{"compound": "C19H15O2P", "space_group": "P-1, #2", "method": "r²SCAN + spin-orbit coupling", "VB spin splitting [meV]": 0.00, "k-linear spin-splitting coefficient of the valence band [eV Å]": 0.00, "conduction-band spin splitting [meV]": 0.00, "SOC-induced spin-splitting parameter α (conduction band) [eV Å]": 0.00}
{"compound": "F3 In1 Mg1", "space_group": "C2/m, #12", "method": "r²SCAN + spin-orbit coupling", "VB spin splitting [meV]": 0.00, "k-linear spin-splitting coefficient of the valence band [eV Å]": 0.00, "conduction-band spin splitting [meV]": 0.00, "SOC-induced spin-splitting parameter α (conduction band) [eV Å]": 0.00}
{"compound": "K4Mg2PbSn", "space_group": "Amm2", "method": "r²SCAN + spin-orbit coupling", "VB spin splitting [meV]": 9, "k-linear spin-splitting coefficient of the valence band [eV Å]": 0.24, "conduction-band spin splitting [meV]": 0.00, "SOC-induced spin-splitting parameter α (conduction band) [eV Å]": 0.32}
{"compound": "O2 Pt1", "space_group": "R-3m, #166", "method": "r²SCAN + spin-orbit coupling", "VB spin splitting [meV]": 0.00, "k-linear spin-splitting coefficient of the valence band [eV Å]": 0.00, "conduction-band spin splitting [meV]": 0.00, "SOC-induced spin-splitting parameter α (conduction band) [eV Å]": 0.00}
{"compound": "O8 P2 Sn1 Sr1", "space_group": "P-3, #147", "method": "r²SCAN + spin-orbit coupling", "VB spin splitting [meV]": 0.00, "k-linear spin-splitting coefficient of the valence band [eV Å]": 0.00, "conduction-band spin splitting [meV]": 0.00, "SOC-induced spin-splitting parameter α (conduction band) [eV Å]": 0.00}
{"compound": "BaO6H4", "space_group": "P1", "method": "r²SCAN + spin-orbit coupling", "VB spin splitting [meV]": 8, "conduction-band spin splitting [meV]": 0.00}
{"compound": "K2 S6 Sb2 Ti1", "space_group": "C2/m, #12", "method": "r²SCAN + spin-orbit coupling", "VB spin splitting [meV]": 0.00, "k-linear spin-splitting coefficient of the valence band [eV Å]": 0.00, "conduction-band spin splitting [meV]": 0.00, "SOC-induced spin-splitting parameter α (conduction band) [eV Å]": 0.00}
{"compound": "Br3 F1 Hg2", "space_group": "C2/m, #12", "method": "r²SCAN + spin-orbit coupling", "VB spin splitting [meV]": 0.00, "k-linear spin-splitting coefficient of the valence band [eV Å]": 0.00, "conduction-band spin splitting [meV]": 0.00, "SOC-induced spin-splitting parameter α (conduction band) [eV Å]": 0.00}
{"compound": "Na4Y3BiO8", "space_group": "R-3m", "method": "r²SCAN + spin-orbit coupling", "VB spin splitting [meV]": 0.00, "k-linear spin-splitting coefficient of the valence band [eV Å]": 0.00, "conduction-band spin splitting [meV]": 0.00, "SOC-induced spin-splitting parameter α (conduction band) [eV Å]": 0.00}
{"compound": "Cd2 O17 P6", "space_group": "P21/c, #14", "method": "r²SCAN + spin-orbit coupling", "VB spin splitting [meV]": 0.00, "k-linear spin-splitting coefficient of the valence band [eV Å]": 0.00, "conduction-band spin splitting [meV]": 0.00, "SOC-induced spin-splitting parameter α (conduction band) [eV Å]": 0.00}
{"compound": "Bi2 Cl6 F3 Rb3", "space_group": "P-3m1, #164", "method": "r²SCAN + spin-orbit coupling", "VB spin splitting [meV]": 0.00, "k-linear spin-splitting coefficient of the valence band [eV Å]": 0.00, "conduction-band spin splitting [meV]": 0.00, "SOC-induced spin-splitting parameter α (conduction band) [eV Å]": 0.00}
{"compound": "Li2 O7 Se2", "space_group": "Pnma, #62", "method": "r²SCAN + spin-orbit coupling", "VB spin splitting [meV]": 0.00, "k-linear spin-splitting coefficient of the valence band [eV Å]": 0.00, "conduction-band spin splitting [meV]": 0.00, "SOC-induced spin-splitting parameter α (conduction band) [eV Å]": 0.00}